Computed values

tetragonal Al2RhCo (space group P4/mmm) | PBEsol | ρ_calc: 7.293 g/cc | average nearest-neighbour interatomic distance: 2.518 Å | a: 4.103 Å | lattice parameter c: 2.918 Å | mean distance between the cobalt site and the 8 closest atoms: 2.518 Å
tetragonal InSr2PO6 (space group P4/mmm) | r²SCAN | ρ_calc: 5.642 g/cc | average nearest-neighbour interatomic distance: 2.014 Å | a: 4.009 Å | lattice parameter c: 7.636 Å | mean distance between the phosphorus site and the 6 closest atoms: 1.851 Å
cubic CoFeIrSi (space group F-43m) | LDA | ρ_calc: 11.93 g/cc | average nearest-neighbour interatomic distance: 2.474 Å | a: 5.714 Å | mean distance between the iridium site and the 8 closest atoms: 2.474 Å
fluorite-type LuH2, (110) in-plane biaxial strain of +1.5% | r²SCAN | ρ_calc: 9.232 g/cc | average nearest-neighbour interatomic distance: 2.170 Å | minimum first-shell coordination distance d_min of Lu: 2.170 Å | longest Lu–neighbour distance in the first coordination sphere: 2.187 Å | strain along the (110) plane normal: -0.696 %; vs expt.: unstrained LuH2 (fluorite, Fm-3m): density 9.22 g/cm³
hexagonal Nb3C2 (space group P63/mmc) | PBEsol | ρ_calc: 7.708 g/cc | average nearest-neighbour interatomic distance: 2.158 Å | a: 3.124 Å | lattice parameter c: 15.44 Å | Nb-site bond distance averaged over the first neighbor shell: 2.189 Å
trigonal ordered Mg0.5Zn0.5Te (space group P3m1) | LDA | ρ_calc: 4.819 g/cc | average nearest-neighbour interatomic distance: 2.651 Å | a: 4.353 Å | lattice parameter c: 28.97 Å | mean distance between the tellurium site and the 4 closest atoms: 2.684 Å
trigonal ordered In0.5Ga0.5Te (space group P-3m1) | PBE+D3(BJ) | ρ_calc: 5.603 g/cc | average nearest-neighbour interatomic distance: 2.696 Å | a: 4.188 Å | lattice parameter c: 17.16 Å | mean distance between the tellurium site and the 3 closest atoms: 2.774 Å
GaN, pressurized to 1.5 GPa | rVV10 | ρ_calc: 5.875 g/cc | average nearest-neighbour interatomic distance: 1.972 Å | minimum distance from Ga to any other atom: 1.972 Å; vs expt.: GaN (hexagonal, P63mc) at ambient pressure: density 6.1 g/cm³ (293 K)
trigonal HfSSe (space group P3m1) | PBE+D3(BJ) | ρ_calc: 7.006 g/cc | average nearest-neighbour interatomic distance: 2.579 Å | a: 3.656 Å | lattice parameter c: 5.927 Å | mean distance between the hafnium site and the 6 closest atoms: 2.601 Å
tetragonal InAgCs2Br6 (space group P4/mmm) | PBEsol | ρ_calc: 4.882 g/cc | average nearest-neighbour interatomic distance: 2.899 Å | a: 5.458 Å | lattice parameter c: 11.05 Å | mean distance between the silver site and the 6 closest atoms: 2.780 Å
Ag6SnSb (space group Pmm2) | PBE | ρ_calc: 9.382 g/cc | average nearest-neighbour interatomic distance: 2.981 Å | a: 4.853 Å | unit-cell edge length b: 6.093 Å | lattice parameter c: 5.314 Å | mean distance between the silver site and the 12 closest atoms: 3.026 Å
rhombohedral Pb4C3Ge (space group R3m) | rev-vdW-DF2 | ρ_calc: 8.820 g/cc | average nearest-neighbour interatomic distance: 2.369 Å | a: 3.891 Å | Pb-site bond distance averaged over the first neighbor shell: 2.351 Å